tetragonal Zr2Si [I4/mcm, no. 140], 0.2 at.% excess Si by r2SCAN + dilute-defect thermodynamics (remark: this method missed its lab check on diffusion in compounds) => effective activation energy at 300 °C of diffusion by the Zr vacancy, formation plus migration (in the basal plane) 4.74 eV
low-density a-InGaZnO4 (ρ = 5.53 g/cm³), O atom (bonded to 2 In and 1 Zn; 3.89 Å from the defect) at an O vacancy (charge +2; the missing O was bonded to 2 In and 1 Ga; nearest metals In at 2.2 Å, Ga at 2.3 Å, In at 2.4 Å, In at 3.3 Å and Ga at 3.6 Å) by HSE06 on r2SCAN geometries (remark: such values missed their lab check; a learned potential made the glass; the sign means little, as η is near 1) => quadrupole coupling C_Q of ¹⁷O -3.16 MHz
gaseous Ti(NH2)4, name: tetraamidotitanium by B2GP-PLYP-D3(BJ)//ωB97X-D3(BJ) (remark: not checked against measurements; spin-contaminated) => vertical ionization energy 8.93 eV
gas-phase dissociative ionization e⁻ + InHMe → InH⁺ + CH3 + 2 e⁻ by B2GP-PLYP-D3(BJ)//ωB97X-D3(BJ) (remark: not checked against measurements) => thermochemical threshold energy at 0 K 9.00 eV
cubic Ni3Al [Pm-3m, no. 221], interstitial O diffusion, under 1 bar of O2, as if the solution stayed dilute and no compound formed by r2SCAN + harmonic transition-state theory (remark: not checked against measurements; run without spin, though r2SCAN would give the crystal moments; beyond the dilute limit, so only a formal value) => log10 of the permeability in atoms/(m s) (100 °C) 11.3, log10 of the permeability in atoms/(m s) (400 °C) 14.2
hexagonal SiC [P63mc, no. 186], glide on (0001) with slip vector 1/3[2-1-10], 4H polytype, in the shuffle set, under 3% tensile strain along the plane's normal, counting the work against that constant stress by LDA on r2SCAN geometries (remark: not checked against measurements) => unstable stacking fault energy (relaxed only along the normal) 3825 mJ/m²
cubic Rh [Fm-3m, no. 225], [010] step on the (100) surface, unreconstructed, one layer high by r2SCAN+rVV10 on rescaled PBEsol geometries (remark: this method missed its lab check; run without spin, though a magnetic state lies lower) => ratio of step energies (this one's per length to that of the step along [011]) 1.43, step formation energy per length (extrapolated to an isolated step from terraces 5.7 to 13.2 Å wide) 117.2 meV/Å
clean CoSi2(111) with the surface stacking sequence Si/Co/Si, reacted AlHMe2 (split into CH3Al (on Co and Si), H (on Co and Si) and CH3 (on Si)), coverage 0.91 per nm² by r2SCAN on r2SCAN+rVV10 geometries (remark: other products may be lower) => work function with the adsorbate 4.85 eV
MoCl2(CO) → MoCl(CO) + Cl (gas phase) by PBE0-D3(BJ)//ωB97X-D3(BJ) (remark: not checked against measurements; a ground state's spin is unsure) => bond dissociation energy at 0 K 3.53 eV
hexagonal MoP [P-6m2, no. 187], solute Co atoms, rich limits set by the pure elements or spontaneous vacancies, ignoring other compounds by RPBE on r2SCAN geometries (remark: the same calculation in r2SCAN missed its lab check; this route is in doubt) => equilibrium activation energy of diffusion by P vacancies, from its most stable site (Mo-rich) 3.46 eV, equilibrium activation energy of diffusion by P vacancies, from its most stable site (P-rich) 7.22 eV
ScRh3 [Pm-3m], r2SCAN structure by r2SCAN+SOC + Boltzmann transport with a constant relaxation time (remark: the same calculation in r2SCAN missed its lab check on Hall coefficients for a constant mean free path; the mean Hall coefficient's sign depends on the scattering that is assumed) => ordinary weak-field Hall coefficient at 295 K (negative if electron-like) 1.58 ×10⁻¹⁰ m³/C
one W atom on free-standing pristine monolayer 1H-WS2 by r2SCAN+rVV10 (remark: not checked against measurements; assumes that the spin changes freely; a lower state that displaces an atom of the sheet isn't counted) => barrier to pass through the sheet from its deepest site 2.50 eV
(2×1) Si(100) with H on every dimer atom, one each, etch step (*Si)SiCl3 + Cl(g) → *Si• + SiCl4(g) (Cl• breaking the last Si-Si back bond; once the site has reacted with 2 HCl), 1.18 nm² cell by HSE06-D3(BJ)//r2SCAN+rVV10 (remark: this method missed its lab check on barriers; a barrierless path may exist; its electronic state is in doubt; semilocal DFT tends to lower or remove radicals' barriers; the saddle covers only a later part of the step; without the halogen atom's spin-orbit coupling) => transition-state energy (relative to the separated reactants) -0.84 eV
MoF3* dissociation to MoF2* + F* at the (321) surface of molybdenum by RPBE//rev-vdW-DF2 (remark: this method puts whole depositions too far uphill) => reaction energy (each species adsorbed separately) -0.75 eV
gaseous IrCp(C2H4)(CO), name: carbonyl(cyclopentadienyl)(ethylene)iridium by ωB97M-V//ωB97X-D3(BJ) (remark: not checked against measurements; the ion is at best metastable) => anion vertical detachment energy 0.65 eV
the reaction Al(N(CH3)2)2* + RhCl(PF3)2* → Al(N(CH3)2)2Cl* + Rh(PF3)2* on Al/Rh-terminated RhAl(110) by RPBE//rev-vdW-DF2 (remark: this method puts whole depositions too far uphill) => reaction energy (each species adsorbed separately) -1.07 eV
the reaction cyclo[C(C(C)(CH2))CH(O)CHC(C)CHCH]* + O* → cyclo[C(C(C)(CH2))CH(O)CC(C)CHCH]* + OH* on Ru(0001) by RPBE//rev-vdW-DF2 => activation barrier from the separately adsorbed reactants 2.22 eV
amorphous In-Ga-Zn oxide (In:Ga:Zn = 3:2:1), O atom (bonded to 2 In and 1 Ga; 3.00 Å from the defect) at an O vacancy holding one H (charge -1; as H on metal; the missing O was bonded to 2 In, 1 Ga and 1 Zn; nearest metals Ga at 2.1 Å, In at 2.1 Å, Zn at 2.4 Å, In at 2.5 Å and In at 3.6 Å) by HSE06 on r2SCAN geometries (remark: such values missed their lab check; a learned potential made the glass; metals trap two of the electrons, and in HSE06 such forms are almost never as stable as charge +1; includes a lasting rearrangement of the glass) => quadrupole coupling C_Q of ¹⁷O 5.26 MHz
OSG network (SiCOH) of composition Si30C10O55H30 with a third as many CH3 groups as silicon atoms, reaction Si-O + HCl → Si-Cl + H-O of one molecule with one Si-O bond, at one 1.62 Å bond picked as typical, with the attacked Si bonded to 4 O, and the leaving O to 2 Si at an angle of 137° to the bond by r2SCAN+rVV10 (remark: this method missed its lab check on reaction energies; the glass is a bond-switching model) => reaction energy (from the free gas and the empty glass, negative if favourable) 1.07 eV
slab model of the tetragonal Hf0.5Zr0.5O2 (101) surface (P42/nmc, free-standing, 5 cation layers), indexed on a 3.6 × 3.6 × 5.2 Å cell, Hf and Zr in alternate planes, with 3 NH3 taken up on each face per 45 Å² cell by LDA on r2SCAN+rVV10 geometries (remark: not checked against measurements; it may have no barrier to the lower form; some molecules are loosely bound and turn easily; sensitive to the arrangement of H; only metastable) => magnitude of the difference between its faces' vacuum levels 0.41 eV
clean NiAl(110) slab, Si atom (in C6H18N3Si; bonded to 3 N, and to Ni of the surface) of reacted SiH(NMe2)3 (split into C6H18N3Si (on Al and Ni) and H (on Ni)), coverage 1.08 per nm² by PBEsol ΔSCF on r2SCAN+rVV10 geometries (remark: its lab check passed, but had no case like this; other products may be lower) => core-level Si 2p3/2 binding energy (from the Fermi level, calibrated to one measured line) 100.99 eV
orthorhombic HfO2(100) on amorphous Al2O3, model's 4 O atoms bonded to two Al and two Hf in the orthorhombic HfO2 in a stack by PBEsol on HSE06 geometries (remark: atoms' shifts narrowly missed their lab check; one small model of the interface) => mean initial-state O 1s binding-energy shift (relative to the mean line inside the orthorhombic HfO2) -0.04 eV, lowest initial-state O 1s binding-energy shift (relative to the mean line inside the orthorhombic HfO2) -0.16 eV, highest initial-state O 1s binding-energy shift (relative to the mean line inside the orthorhombic HfO2) 0.10 eV
Cu2O(100) with 5.6×10¹⁴ cm⁻² bridging OH (copper native oxide model), reaction Ru(chd)(CO)3 → C9H7O3Ru* + H* (by C-H scission; Ru(chd)(CO)3 = tricarbonyl(1,3-cyclohexadiene)ruthenium), 1.43 nm² cell by HSE06-D3(BJ)//r2SCAN+rVV10 (remark: r2SCAN+rVV10 missed its lab check on barriers; a lower path may exist) => activation barrier (from the adsorbed state) 2.18 eV, transition-state energy (relative to the separated reactants) 1.32 eV
amorphous HfO2 film surface with an areal OH density of 6.7/nm², reaction O-H* + Hf(MeCp)2Me(OMe) → O-Hf(MeCp)2Me* + MeOH (Hf(MeCp)2Me(OMe) = methoxo(methyl)bis(methylcyclopentadienyl)hafnium) at a full inhibitor layer of butanethiol (bound by BuSH + OH* → C4H9S* + H2O; 3.3 per nm²), less one molecule per cell,, 1.19 nm² cell by ωB97M-V//r2SCAN+rVV10 (remark: not checked against measurements; one patch of a glass that a learned potential made) => transition-state energy (relative to the separated reactants) -0.64 eV, activation barrier (from the adsorbed state) 0.44 eV, shift of the transition-state energy by the inhibitor (inhibited less uninhibited surface, each at its best site) 0.10 eV, reaction energy (from the separated reactants to the adsorbed products) -0.84 eV, reaction energy (from the separated reactants to the separated products) -0.07 eV
first transition state in the aqueous cleavage of the Si-F bond of Si(OSiH3)3-F (a cluster model of fluorinated SiO2) by NH3, 3 further explicit waters, etchant at 1 mol/L, associative path; at this point: Si-N forms by ωB97M-V/SMD//B3LYP-D4 => Si-F Wiberg bond order (bond to the leaving group) 0.54, intrinsic atomic orbital charge on the central Si 1.95 e, intrinsic atomic orbital charge on the leaving F -0.60 e, Si-N Wiberg bond order (forming bond) 0.19
the aqueous oxidation of the Ge-Si bond of Ge(OSiH3)(SiH3)2-SiH3 (a cluster model of SiGe under its native oxide) by HO2⁻, 3 further explicit waters, etchant at 1 mol/L, an alternative to the lowest path found, multistep oxidation by ωB97M-V/C-PCM//B3LYP-D4 (remark: this method missed its lab check; the vibrations don't confirm a saddle; ωB97M-V's barriers for Ge and SiGe are far above those from measured etch rates) => Gibbs energy barrier at 25 °C (largest rise from the reactants or any minimum reached first) 27.7 kJ/mol
gaseous LaH3⁺, doublet, rearranged, cation of: lanthanum trihydride by ωB97X-D3(BJ) => shortest La-H distance 2.042 Å
5-layer stack of BN in Ab Bc Ca Ab Ba stacking, sites lettered from the bottom, anions in capitals by DFT (LDA) (remark: not checked against measurements) => lattice constant (fixed at the lone layer's) 2.489 Å, electrostatic potential step (vacuum above minus below) 445.6 mV, out-of-plane 2D polarization (positive upward) 3.945 pC/m
elementary step SiF3CH3* → CH3* + SiF3* on Ni-terminated δ-phase Ni2Si(100) (b < a < c setting) by optB88-vdW//rev-vdW-DF2 (remark: not checked against measurements) => reaction energy (each species adsorbed separately) -0.10 eV
tetragonal TiAlN2 [I41/amd, no. 141], interstitial W diffusion, an ordered alloy by DFT-r2SCAN (remark: not checked against measurements) => migration barrier (along [100]) 1.99 eV, solution energy at the highest saddle (against bulk W) 12.83 eV, energy of the true interstitial above the lowest form, where it takes a host atom's site 1.58 eV, migration barrier as a true interstitial, never resting on a host atom's site 1.46 eV
amorphous In-Ga-Zn oxide (In:Ga:Zn = 4:1:1), O atom (neighbours Zn at 1.94 Å (which has 5 O), In at 2.04 Å (6 O), In at 2.05 Å (5 O); 3.16 Å from the defect) at an O vacancy (charge 0; the missing O was bonded to 3 In and 1 Zn; nearest metals In at 1.9 Å, In at 2.0 Å, In at 2.4 Å, Zn at 2.7 Å and Ga at 3.6 Å) by HSE06 on r2SCAN geometries (remark: such values missed their lab check; a learned potential made the glass; it may ionize in a larger cell) => quadrupole coupling C_Q of ¹⁷O 4.99 MHz, field-gradient asymmetry η 0.02
beryllium- and tin-codoped wurtzite GaN, with 4.17% and 4.17% of cation sites occupied, respectively, stress-free, one quasi-random Ga44Be2Sn2N48 cell, single domain by r2SCAN+rVV10 (remark: not checked against measurements) => piezoelectric constant e33 0.80 C/m², piezoelectric constant e31 -0.44 C/m², piezoelectric constant e15 -0.30 C/m², piezoelectric constant e31,f of a clamped film -0.63 C/m²